Calculations on niobium disulfide (NbS2) [No. 194] (starting from the P63/mmc structure) with HISS yield a density of states within about 0.4 eV of the Fermi level of 0.488 states/eV per atom.
With optB86b-vdW, we obtain for AlCuTe4Zn2 [No. 39] (remark: doubtful: it includes the strain energy of another functional's geometry) an energy relative to the I-42m order of 9.338 meV/atom.
Calculations on BPd6Zn2 [No. 225] (with the lattice vectors of Mg2Pd6B) with WC yield a density of states within about 0.2 eV of the Fermi level of 0.540 states/eV per atom.
Calculations on O2Sc6TiZr [No. 8] with r²SCAN yield an energy of formation of -1.24 eV/atom.
With PBEsol, we obtain for HgMg3N2O [No. 123] a lowest optical phonon at the zone centre (negative if imaginary) of 106.9 cm⁻¹.
With MACE-MPA-0 (machine-learned potential), we obtain for MgNi8 [No. 139] (remark: without LO-TO splitting) a top optical phonon of 316 cm-1.
Calculations on InNiY2 [No. 11] with r²SCAN yield an energy of formation of -0.47 eV/atom.
With SevenNet-0 (machine-learned potential), we obtain for AsAu4Ba4Bi2P [No. 187] a bulk modulus of 40 GPa.
With SCAN+rVV10, we obtain for CdO8Sc4Sr [No. 162] an energy of formation of -3.02 eV/atom.
With SevenNet-l3i5 (machine-learned potential), we obtain for P4Te3 [No. 166] (remark: doubtful: it relaxed to a cell whose proportions differ from the given one's by over 8%) a bulk modulus of 28 GPa.
With PBEsol, we obtain for CaRuCuSi2 [I-4m2] (-1.5% biaxial strain in the (001) plane, other dimensions held) (remark: doubtful) an energy relative to the unstrained cell of 5.722 meV/atom.
Calculations on Cr3Ni2Y [No. 191] with PET-OMat-S (machine-learned potential) yield a shear modulus (Hill average) of 49.89 GPa, a Young's modulus (Hill average) of 128.9 GPa, an elastic constant C11 of 144.4 GPa, an elastic constant C12 of 74.07 GPa, an elastic constant C13 of 69.80 GPa and an elastic constant C33 of 228.7 GPa.
Calculations on Au4GeZn4 [No. 139] with MACE-MPA-0 (machine-learned potential) yield a lowest optical phonon at the zone centre (negative if imaginary) of -36.82 cm⁻¹.
With BEEF-vdW, we obtain for Fe7Al2 [P-3m1] (remark: doubtful: it includes the strain energy of another functional's geometry) an energy of formation of -0.17 eV/atom.
With r²SCAN+D3(BJ), we obtain for ordered Zr0.5Ti0.5Te2 [No. 10] (-1.2% isotropic strain within the (100) plane) a volume of 28.3 Å³/atom.
With r²SCAN, we obtain for SbVO4 [I41/a] (remark: doubtful: two programs disagree under PBEsol) an extinction coefficient at 589 nm of 0.719.